Computed values

compound	space group	functional	result
CdPd2Li	P4/mmm	phonons alone in r²SCAN, at 300 K	mean free path of conduction electrons at 300 K with the r2SCAN meta-GGA 29.7 nm
Re3Mo5	P-4m2	r²SCAN	mass per unit volume 13.98 g cm⁻³; cohesive energy 6.34 eV/atom; DOS at the Fermi level 0.85 per eV per atom
SnGeF4	C2221	DD-r²SCANH with spin-orbit coupling	DD-r²SCANH direct–fundamental gap difference Eg,dir − Eg 0.59 eV
NaBi3O4Cl2	Amm2	r²SCAN+rVV10	static dielectric constant κ 22
YCoAl2	Cmcm	r²SCAN	current spin polarisation (positive for majority spin) 0.0 %; lowest intraband plasma frequency over all polarization directions 2.95 eV; largest principal plasma frequency 4.21 eV; ρλ product 13.7 10⁻¹⁶ Ω m²; ρλ along the best axis 10.6 10⁻¹⁶ Ω m²; worst-axis ρλ product 19.3 10⁻¹⁶ Ω m²
BeCa2Si3N6	P1	GGA-PBE	net spin moment 0.0 μ_B/atom
CdCa2As2	Cmc2_1	r²SCAN	net spin moment 0.0 μ_B/atom
Th3Al3Si	Imm2	GGA-PBEsol	theoretical energy gap 0.0 eV